DFT results

According to r²SCAN+rVV10//rev-vdW-DF2, the reaction Pt(CH3)3(Cp)* → Pt(cyclo[CCHCHCHCH])(CH3)3* + H* on Si-terminated PtSi(011) (axes b < a < c) precovered with 3.8 CH3 per nm² (slab area 1.58 × 10⁻¹⁴ cm² per cell) (remark: the same calculation in rev-vdW-DF2 missed its lab check on clean surfaces' barriers; it binds differently on the clean surface) has an ETS(covered) − ETS(clean), both relative to the gas phase of -0.26 eV.
At the RPBE//rev-vdW-DF2 level, the elementary step CH₃CH₂OH* → CH₂CH₂OH* + H* on C₆H₆-covered Mo(110) with 1.7 preadsorbed C₆H₆ per nm² (slab area 1.75 × 10⁻¹⁴ cm² per cell) (remark: the clean surface's cell may differ in width) shows an ETS(covered) − ETS(clean), both relative to the gas phase of 0.27 eV.
At the RPBE//rev-vdW-DF2 level, the surface reaction (CH₃)₂NNH₂* → N(CH₃)₂* + NH₂* on Ir(111) precovered with 1.9 (EtCp)/nm² (slab area 1.61 × 10⁻¹⁴ cm² per cell) (remark: the clean surface's cell may differ in width) shows an ETS(covered) − ETS(clean), both relative to the gas phase of 0.59 eV.
According to r²SCAN+rVV10//rev-vdW-DF2, the SiH₂Cl₂* → SiH₂Cl* + Cl* step on Ni-terminated δ-Ni₂Si(100), indexed with b < a < c, at an Si precoverage of 13.4 nm⁻² (slab area 1.05 × 10⁻¹⁴ cm² per cell) (remark: the same calculation in rev-vdW-DF2 missed its lab check on clean surfaces' barriers; the surface itself rearranges; it binds differently on the clean surface) has an ETS(covered) − ETS(clean), both relative to the gas phase of 1.40 eV.